Relaxed structures from a DFT study of Al(CH3CH(CH2)CH3)2 adsorbed on Al/Ru-terminated RuAl(110)

They can include metastable forms and reference structures, such as a clean host or a free molecule. Learned potentials proposed many of the starting structures, and made any amorphous part.

A slab (Al33C8H18Ru32), relaxed in rev-vdW-DF2 with the first 32 atoms held:
91
Lattice="10.3674 0 0 -3.4558 9.7744 0 0 0 25" pbc="T T F"
Ru 0.864 1.222 6
Al 3.456 1.222 6
Ru 6.048 1.222 6
Al 8.639 1.222 6
Al 0 3.665 6
Ru 2.592 3.665 6
Al 5.184 3.665 6
Ru 7.776 3.665 6
Ru -0.864 6.109 6
Al 1.728 6.109 6
Ru 4.32 6.109 6
Al 6.912 6.109 6
Al -1.728 8.553 6
Ru 0.864 8.553 6
Al 3.456 8.553 6
Ru 6.048 8.553 6
Al 0 0 8.116
Ru 2.592 0 8.116
Al 5.184 0 8.116
Ru 7.776 0 8.116
Ru -0.864 2.444 8.116
Al 1.728 2.444 8.116
Ru 4.32 2.444 8.116
Al 6.912 2.444 8.116
Al -1.728 4.887 8.116
Ru 0.864 4.887 8.116
Al 3.456 4.887 8.116
Ru 6.048 4.887 8.116
Ru -2.592 7.331 8.116
Al 0 7.331 8.116
Ru 2.592 7.331 8.116
Al 5.184 7.331 8.116
Ru 0.874 1.208 10.208
Al 3.465 1.236 10.238
Ru 6.052 1.234 10.22
Al 8.648 1.226 10.2
Al -0.002 3.655 10.213
Ru 2.59 3.66 10.2
Ru 7.772 3.665 10.214
Ru -0.857 6.1 10.215
Al 1.733 6.122 10.216
Ru 4.33 6.112 10.207
Al 6.926 6.123 10.178
Al -1.733 8.541 10.232
Al 3.442 8.546 10.226
Ru 0.849 8.554 10.208
Ru 6.042 8.557 10.202
Al 5.171 3.654 10.262
Al 3.447 4.873 12.239
Ru 2.596 0.007 12.32
Ru 7.805 0.035 12.287
Ru 9.488 2.41 12.303
Al 1.7 2.463 12.3
Al 6.882 2.484 12.329
Ru 0.855 4.9 12.291
Ru 6.083 4.959 12.327
Ru 2.562 7.318 12.345
Ru 7.733 7.268 12.31
Al 5.147 7.369 12.326
Al -3.425 9.738 12.341
Al 1.762 9.75 12.289
Al -1.702 4.852 12.357
Al -0.035 7.346 12.35
Ru 4.275 2.4 12.513
H 2.66 0.393 14.307
Al 4.964 3.908 14.293
H 3.033 6.503 14.571
H 5.256 0.925 14.66
C 4.426 1.651 14.692
H 1.868 2.693 15.089
C 3.159 0.923 15.187
H 5.43 6.744 15.231
H 4.742 2.268 15.579
C 3.317 6.848 15.597
H 3.252 7.947 15.606
H 0.747 8.856 15.72
C 2.115 1.866 15.775
H 1.181 1.331 16.006
C 4.812 4.834 16.048
C 4.716 6.373 15.995
C 0.058 9.583 16.176
H 2.548 6.447 16.279
H -0.844 9.042 16.502
H 3.95 4.423 16.608
H 5.712 4.543 16.625
H 2.495 2.308 16.712
H 4.002 0.234 17.069
C 5.117 7.005 17.333
H 5.077 8.104 17.282
H 6.141 6.713 17.613
H 4.44 6.676 18.139

A slab (Al33C8H18Ru32), relaxed in rev-vdW-DF2 with the first 32 atoms held:
91
Lattice="10.3674 0 0 -3.4558 9.7744 0 0 0 25" pbc="T T F"
Ru 0.864 1.222 6
Al 3.456 1.222 6
Ru 6.048 1.222 6
Al 8.639 1.222 6
Al 0 3.665 6
Ru 2.592 3.665 6
Al 5.184 3.665 6
Ru 7.776 3.665 6
Ru -0.864 6.109 6
Al 1.728 6.109 6
Ru 4.32 6.109 6
Al 6.912 6.109 6
Al -1.728 8.553 6
Ru 0.864 8.553 6
Al 3.456 8.553 6
Ru 6.048 8.553 6
Al 0 0 8.116
Ru 2.592 0 8.116
Al 5.184 0 8.116
Ru 7.776 0 8.116
Ru -0.864 2.444 8.116
Al 1.728 2.444 8.116
Ru 4.32 2.444 8.116
Al 6.912 2.444 8.116
Al -1.728 4.887 8.116
Ru 0.864 4.887 8.116
Al 3.456 4.887 8.116
Ru 6.048 4.887 8.116
Ru -2.592 7.331 8.116
Al 0 7.331 8.116
Ru 2.592 7.331 8.116
Al 5.184 7.331 8.116
Ru 0.873 1.208 10.208
Al 3.465 1.237 10.238
Ru 6.051 1.234 10.22
Al 8.648 1.226 10.201
Al -0.002 3.655 10.213
Ru 2.591 3.66 10.201
Ru 7.772 3.665 10.214
Ru -0.857 6.101 10.215
Al 1.732 6.122 10.215
Ru 4.33 6.112 10.207
Al 6.925 6.123 10.177
Al -1.733 8.541 10.232
Al 3.442 8.547 10.225
Ru 0.848 8.555 10.207
Ru 6.042 8.558 10.202
Al 5.171 3.654 10.262
Al 3.447 4.873 12.243
Ru 2.596 0.008 12.32
Ru 7.804 0.034 12.288
Ru 9.489 2.41 12.303
Al 1.7 2.463 12.301
Al 6.883 2.484 12.328
Ru 0.855 4.901 12.293
Ru 6.083 4.959 12.325
Ru 2.562 7.319 12.341
Ru 7.733 7.269 12.31
Al 5.147 7.369 12.325
Al -3.426 9.739 12.341
Al 1.761 9.75 12.289
Al -1.701 4.853 12.356
Al -0.035 7.346 12.351
Ru 4.276 2.4 12.514
H 2.657 0.389 14.306
Al 4.974 3.903 14.294
H 3.058 6.496 14.621
H 5.255 0.917 14.66
C 4.425 1.645 14.691
H 1.868 2.69 15.089
C 3.157 0.918 15.187
H 5.473 6.728 15.221
H 4.741 2.262 15.579
C 3.37 6.845 15.636
H 3.312 7.944 15.639
H 0.744 8.85 15.72
C 2.115 1.862 15.775
H 1.181 1.329 16.009
C 4.774 6.362 16.002
C 4.861 4.822 16.054
C 0.054 9.577 16.175
H 2.616 6.455 16.342
H -0.848 9.037 16.5
H 4.009 4.417 16.632
H 5.771 4.525 16.612
H 2.498 2.304 16.711
H 3.998 0.228 17.069
C 5.213 6.993 17.329
H 5.179 8.093 17.277
H 6.242 6.696 17.584
H 4.555 6.67 18.152

A slab (Al33C8H18Ru32), relaxed in rev-vdW-DF2 with the first 32 atoms held:
91
Lattice="10.3674 0 0 -3.4558 9.7744 0 0 0 25" pbc="T T F"
Ru 0.864 1.222 6
Al 3.456 1.222 6
Ru 6.048 1.222 6
Al 8.639 1.222 6
Al 0 3.665 6
Ru 2.592 3.665 6
Al 5.184 3.665 6
Ru 7.776 3.665 6
Ru -0.864 6.109 6
Al 1.728 6.109 6
Ru 4.32 6.109 6
Al 6.912 6.109 6
Al -1.728 8.553 6
Ru 0.864 8.553 6
Al 3.456 8.553 6
Ru 6.048 8.553 6
Al 0 0 8.116
Ru 2.592 0 8.116
Al 5.184 0 8.116
Ru 7.776 0 8.116
Ru -0.864 2.444 8.116
Al 1.728 2.444 8.116
Ru 4.32 2.444 8.116
Al 6.912 2.444 8.116
Al -1.728 4.887 8.116
Ru 0.864 4.887 8.116
Al 3.456 4.887 8.116
Ru 6.048 4.887 8.116
Ru -2.592 7.331 8.116
Al 0 7.331 8.116
Ru 2.592 7.331 8.116
Al 5.184 7.331 8.116
Ru 0.86 1.225 10.213
Al 3.454 1.212 10.22
Ru 6.044 1.209 10.198
Al 0.013 3.68 10.179
Ru 2.599 3.654 10.213
Al 5.187 3.673 10.219
Ru 7.789 3.674 10.197
Ru -0.869 6.116 10.199
Al 1.727 6.1 10.227
Ru 4.31 6.107 10.207
Al 6.9 6.106 10.228
Ru 0.872 8.541 10.21
Al -1.721 8.559 10.203
Al 3.465 8.562 10.247
Ru 6.053 8.562 10.219
Al 8.624 1.208 10.265
Al 6.902 2.453 12.205
Al 5.152 0.001 12.319
Al 10.333 0.048 12.331
Ru 4.314 2.445 12.302
Ru -0.831 2.511 12.336
Ru 0.826 4.83 12.305
Al 3.428 4.889 12.338
Ru 6.022 4.881 12.344
Al 8.606 4.928 12.315
Al 0.02 7.295 12.333
Ru 2.585 7.319 12.328
Al 5.21 7.308 12.288
Ru -2.569 7.372 12.294
Ru -0.885 9.741 12.31
Al 1.754 2.41 12.357
Ru 4.263 9.767 12.467
H 4.488 8.723 14.131
H 6.572 4.29 14.304
Al 8.33 1.647 14.386
H 2.509 7.621 14.554
C 4.521 9.516 14.966
H 5.237 2.349 15.06
C 6.624 4.005 15.417
H 5.92 0.146 15.541
H 5.452 9.177 15.464
C 7.889 3.17 15.643
H 8.775 3.829 15.614
H 4.452 3.853 15.594
C 2.76 7.805 15.632
C 5.347 3.225 15.726
C 3.278 9.23 15.836
H 7.55 5.925 15.879
H 3.518 7.058 15.922
H 5.769 5.938 15.966
C 6.668 5.335 16.174
H 1.835 7.612 16.198
H 7.846 2.752 16.667
H 5.362 2.858 16.766
H 6.723 5.154 17.26
C 3.59 9.466 17.317
H 7.407 0.715 17.495
H 4.373 8.769 17.66
H 2.698 9.306 17.941

A slab (Al33C8H18Ru32), relaxed in rev-vdW-DF2 with the first 32 atoms held:
91
Lattice="10.3674 0 0 -3.4558 9.7744 0 0 0 25" pbc="T T F"
Ru 0.864 1.222 6
Al 3.456 1.222 6
Ru 6.048 1.222 6
Al 8.639 1.222 6
Al 0 3.665 6
Ru 2.592 3.665 6
Al 5.184 3.665 6
Ru 7.776 3.665 6
Ru -0.864 6.109 6
Al 1.728 6.109 6
Ru 4.32 6.109 6
Al 6.912 6.109 6
Al -1.728 8.553 6
Ru 0.864 8.553 6
Al 3.456 8.553 6
Ru 6.048 8.553 6
Al 0 0 8.116
Ru 2.592 0 8.116
Al 5.184 0 8.116
Ru 7.776 0 8.116
Ru -0.864 2.444 8.116
Al 1.728 2.444 8.116
Ru 4.32 2.444 8.116
Al 6.912 2.444 8.116
Al -1.728 4.887 8.116
Ru 0.864 4.887 8.116
Al 3.456 4.887 8.116
Ru 6.048 4.887 8.116
Ru -2.592 7.331 8.116
Al 0 7.331 8.116
Ru 2.592 7.331 8.116
Al 5.184 7.331 8.116
Ru 0.851 1.217 10.218
Al 3.452 1.232 10.216
Ru 6.047 1.217 10.211
Al -0.013 3.652 10.238
Ru 2.582 3.681 10.204
Al 5.177 3.665 10.207
Ru 7.78 3.661 10.208
Ru -0.85 6.105 10.208
Al 1.735 6.12 10.234
Ru 4.326 6.108 10.213
Al 6.918 6.109 10.216
Al -1.726 8.546 10.201
Al 3.448 8.538 10.174
Ru 0.861 8.557 10.203
Ru 6.048 8.555 10.213
Al 8.645 1.236 10.264
Al 5.134 0.035 12.33
Al 10.33 0.01 12.325
Al 1.764 2.42 12.289
Al 6.926 2.447 12.278
Ru 4.32 2.478 12.308
Ru 0.856 4.879 12.319
Ru 6.026 4.874 12.3
Al 8.607 4.905 12.304
Al 0.046 7.316 12.34
Al 5.236 7.305 12.346
Ru -2.561 7.353 12.3
Ru 2.643 7.399 12.31
Ru -0.88 9.741 12.291
Ru 4.27 9.709 12.325
Al 3.427 4.918 12.351
Ru -0.827 2.498 12.521
Al 8.417 1.279 14.299
H 0.558 4.737 14.283
H 0.937 2.105 14.655
C -0.028 2.64 14.678
H 3.296 8.468 15.021
H 8.492 4.692 15.078
C 0.23 4.081 15.163
H 5.568 0.876 15.273
H -0.507 2.146 15.568
H 2.318 3.718 15.69
C -1.007 4.747 15.756
H -0.821 5.808 15.979
H 1.816 8.276 15.995
C 2.812 8.747 15.976
C 6.167 0.491 16.125
C 7.555 1.154 16.086
C 1.404 4.131 16.145
H 7.478 2.211 16.413
H 1.613 5.165 16.459
H -1.284 4.244 16.698
H 8.226 0.661 16.815
H 3.412 8.314 16.795
H 1.169 3.538 17.045
H 4.406 0.407 17.417
C 5.41 0.86 17.406
H 5.292 1.951 17.497
H 5.953 0.503 18.297

A slab (Al33C8H18Ru32), relaxed in rev-vdW-DF2 with the first 32 atoms held:
91
Lattice="10.3674 0 0 -3.4558 9.7744 0 0 0 25" pbc="T T F"
Ru 0.864 1.222 6
Al 3.456 1.222 6
Ru 6.048 1.222 6
Al 8.639 1.222 6
Al 0 3.665 6
Ru 2.592 3.665 6
Al 5.184 3.665 6
Ru 7.776 3.665 6
Ru -0.864 6.109 6
Al 1.728 6.109 6
Ru 4.32 6.109 6
Al 6.912 6.109 6
Al -1.728 8.553 6
Ru 0.864 8.553 6
Al 3.456 8.553 6
Ru 6.048 8.553 6
Al 0 0 8.116
Ru 2.592 0 8.116
Al 5.184 0 8.116
Ru 7.776 0 8.116
Ru -0.864 2.444 8.116
Al 1.728 2.444 8.116
Ru 4.32 2.444 8.116
Al 6.912 2.444 8.116
Al -1.728 4.887 8.116
Ru 0.864 4.887 8.116
Al 3.456 4.887 8.116
Ru 6.048 4.887 8.116
Ru -2.592 7.331 8.116
Al 0 7.331 8.116
Ru 2.592 7.331 8.116
Al 5.184 7.331 8.116
Ru 0.871 1.226 10.216
Al 3.464 1.232 10.212
Ru 6.06 1.208 10.212
Al 8.656 1.247 10.232
Al 5.181 3.65 10.221
Ru 2.588 3.675 10.206
Ru 7.77 3.66 10.211
Ru -0.853 6.109 10.209
Al 1.741 6.13 10.181
Ru 4.33 6.096 10.209
Al 6.918 6.118 10.209
Al -1.743 8.546 10.224
Al 3.44 8.533 10.215
Ru 0.85 8.564 10.203
Ru 6.027 8.554 10.198
Al -0.017 3.645 10.269
Ru 2.604 0.024 12.302
Ru 4.314 2.417 12.318
Al 1.714 2.484 12.3
Al 6.894 2.451 12.333
Al -1.716 4.874 12.261
Ru 6.052 4.902 12.293
Ru 0.913 4.952 12.323
Ru 2.558 7.286 12.314
Al 5.151 7.335 12.338
Ru 7.744 7.317 12.321
Al -0.036 7.367 12.326
Al -3.445 9.749 12.277
Al 1.739 9.745 12.343
Ru 4.31 9.76 12.275
Al 3.491 4.86 12.351
Ru 9.47 2.413 12.506
Al -0.106 3.877 14.359
H 8.995 1.195 14.509
H 1.103 0.61 14.592
C -0.607 1.896 14.902
H 7.543 5.281 15.038
H -2.057 6.893 15.04
C 0.578 1.081 15.458
H 2.048 2.716 15.532
H 0.397 6.064 15.488
H 9.212 2.365 15.746
C 7.923 6.086 15.694
H 6.291 9.067 15.811
C -0.069 5.154 15.906
C 1.618 1.934 16.185
H 7.059 6.489 16.245
C -3.378 9.722 16.356
H 2.46 1.313 16.527
H 0.66 4.758 16.637
C -1.368 5.552 16.641
H -2.541 9.103 16.717
H 8.029 3.605 16.861
H 1.18 2.43 17.067
H 9.915 0.353 17.235
H -1.104 6.375 17.335
C 8.423 4.418 17.493
H 7.586 4.777 18.11
H -1.184 3.991 18.165
